Simulation summary

When the reaction of Si(NH2)2F-N(SiH3)2 (SiN cluster model) with liquid water to break the Si-N bond (in pure water, 3 extra waters treated explicitly, associative pathway other than the most favorable one found) is calculated with r2SCAN-D4/SMD//B3LYP-D4 (remark: this method missed its lab check; ωB97M-V's Si-N barriers are far below those from measured etch rates), the free energy of activation ΔG_act (25 °C, max. rise from reactants or any prior minimum) is 66.3 kJ/mol.

We ran PBE0-D3(BJ)/SMD//B3LYP-D4 on the reaction of SiF3-N(SiH3)2 (SiN cluster model) with liquid water to break the Si-N bond (associative mechanism, in pure water, 3 extra water molecules treated explicitly) (remark: this method missed its lab check; ωB97M-V's Si-N barriers are far below those from measured etch rates) and found that its free energy of activation ΔG_act (25 °C, max. rise from reactants or any prior minimum) is 36.0 kJ/mol and its log10 of the Eyring rate constant per bond (s⁻¹) in pure water at 25 °C is 6.5.

When the aqueous cleavage of the Si-Si bond of SiH2-Si on an edge of a ten-atom cage cut from silicon and capped with H, as on a (100) face (a cluster model of silicon) by HF (3 further explicit waters, etchant at 1 mol/L, direct path with no adduct) is calculated with PBE0-D3(BJ)/SMD//B3LYP-D4 (remark: this method missed its lab check), the free energy of activation ΔG_act (25 °C, max. rise from reactants or any prior minimum) is 114.3 kJ/mol and the log10 of the Eyring rate constant per bond (s⁻¹) at 25 °C and 1 M etchant is -7.2.

We ran r2SCAN-D4/SMD//B3LYP-D4 on the aqueous oxidation of the Si-H bond of Si(GeH3)2(SiH3)-H (a cluster model of SiGe) by HO2⁻ (3 further explicit waters, etchant at 1 mol/L, multistep oxidation) (remark: this method missed its lab check) and found that its free energy of activation ΔG_act (25 °C, max. rise from reactants or any prior minimum) is 48.1 kJ/mol and its log10 of the Eyring rate constant per bond (s⁻¹) at 25 °C and 1 M etchant is 4.4.